crystal; system; theory; remark; initial-state indium 1s core-electron binding energy minus its mean value in the film without defects [eV]; In 1s binding energy shift without final-state effects, relative to the same atom in the absence of the defect [eV]
amorphous InZnO_x (In/Zn = 2/1); "In atom (bonded to 4 O and 1 H; to 5 O without the defect; 1.85 Å from the defect) at interstitial H (charge -1; as H on metal; nearest metals Zn at 1.8 Å, In at 1.9 Å, Zn at 2.3 Å, Zn at 2.9 Å and In at 3.5 Å)"; r²SCAN; "not checked against measurements; a learned potential made the glass; usually not the lowest form at this charge; without the cell's charged background, about 0.2 eV higher per unit of positive charge; with the core hole its sign may differ"; 0.52; 0.38
amorphous multicomponent oxide with In, Ga and Zn cations in a mole ratio of 3:1:1; "In atom (neighbours O at 2.12, 2.17, 2.17, 2.21 and 2.36 Å; H at 1.92 Å; nearest metal In at 3.14 Å; 1.92 Å from the defect) at an O vacancy holding one H (charge +1; as H on metal; the missing O was bonded to 3 In and 1 Zn; nearest metals In at 2.1 Å, In at 2.2 Å, Zn at 2.6 Å, In at 2.7 Å and Zn at 2.9 Å)"; r²SCAN; "not checked against measurements; a learned potential made the glass; without the cell's charged background, about 0.2 eV higher per unit of positive charge; with the core hole its sign may differ"; 0.20; 0.30
amorphous In-Zn oxide (In:Zn = 1:1); "In atom (bonded to 5 O and 1 H; to 5 O without the defect; 1.92 Å from the defect) at interstitial H (charge -1; as H on metal; nearest metals Zn at 1.7 Å, In at 1.9 Å, Zn at 2.9 Å, Zn at 3.3 Å and Zn at 3.4 Å)"; r²SCAN; "not checked against measurements; a learned potential made the glass; usually not the lowest form at this charge; includes a lasting rearrangement of the glass; without the cell's charged background, about 0.2 eV higher per unit of positive charge; with the core hole its sign may differ"; 0.15; -0.09
amorphous multicomponent oxide with In, Ga and Zn cations in a mole ratio of 3:2:1; "In atom (bonded to 5 O and 1 H; to 6 O without the defect; 2.24 Å from the defect) at an O vacancy holding one H (charge +1; as H on metal; the missing O was bonded to 4 In; nearest metals In at 2.0 Å, In at 2.2 Å, In at 2.2 Å, In at 2.3 Å and Ga at 3.3 Å)"; r²SCAN; "not checked against measurements; a learned potential made the glass; without the cell's charged background, about 0.2 eV higher per unit of positive charge; with the core hole its sign may differ"; 0.06; 0.45